Q: What does RPBE give for interstitial H at the (211) twin boundary in θ-CuAl2 (one solute atom per 0.74 nm²) (remark: not checked against measurements)?
A: The segregation energy at the most stable site, relative to an interstitial site in bulk CuAl$_{2}$ (negative = favourable) is -0.05 eV.